r2SCAN+D3(BJ) gives Zr₃PtS₈ [#164] a calculated minimum direct energy gap of 1.457 eV.
DFT-HSE06 gives Cr₂Pd₂AgAu₃ [#69] a calculated band gap of 0.00 eV.
DFT-r2SCAN gives Pd₄Cu₃Sn₂ [#12] (-1% biaxial strain in the (100) plane) a longest Sn bond length in the first coordination shell of 2.927 Å and a (100) out-of-plane strain of 1.011 %.
PET-OMat-S (machine-learned potential) gives LuScRh₂Te₂ [#115] a lowest Γ-point phonon frequency excluding acoustic modes (imaginary reported as negative) of 107.5 cm⁻¹.
DFT-HSE06 gives Cd3Zn5Se4Te4 [R3m] (-2.25% uniaxial strain along [0001]) a calculated band gap of 1.04 eV.
DFT-PBEsol predicts that a sheet of Ti2MoS6 has a DOS near EF (about ±0.2 eV) of 0.736 states/eV per atom.
optPBE-vdW gives MnFe₅Ni₂ [#139] a DOS near EF (about ±0.2 eV) of 1.465 states/eV per atom, a near-EF spin polarization of -31.04 % and a maximum local spin moment of 2.406 μB.
DD-r2SCANH predicts that NbSeSH [#160] (-4.5% uniaxial strain along [11-20]) has a calculated band gap of 2.15 eV.
PET-OMAD-S (machine-learned potential) predicts that SrIn₂ [#191] has an enthalpy of formation of -0.44 eV atom⁻¹.
v2-sregTM predicts that Mg₂ScAl [#139] has a DOS near EF (about ±0.2 eV) of 0.597 states/eV per atom.
rMS-RPBEl predicts that CdSnZnSe₃ [#156] has an enthalpy of formation of -0.33 eV atom⁻¹.
DFT-HSE06 predicts that Lu₂ScO₂ [#139] has a DOS near EF (about ±0.2 eV) of 0.557 states/eV per atom.
PBEsol+DMFT predicts that Sr₂CoN₂O₈ [#12] has a long-time d-shell moment in the paramagnet (maximum over sites) of 2.858 μB and a largest instantaneous d-shell magnetic moment of 2.889 μB.
RPA@r2SCAN gives ScPt₂Cd [#123] an enthalpy of formation of -0.83 eV atom⁻¹.
EAM (force field) gives beta1-Cu₃Al (+1.5% biaxial strain in the (110) plane) an atomic volume of 11.4 Å³ per atom.
DFT-PBEsol predicts that Ti₈MnWCo₂ [#12] (+4.5% shear strain between [100] and [010]) has a DOS near EF (about ±0.4 eV) of 1.310 states/eV per atom, an E(ε) − E(0) of 7.577 meV atom⁻¹ and a shearing stress of 3.732 GPa.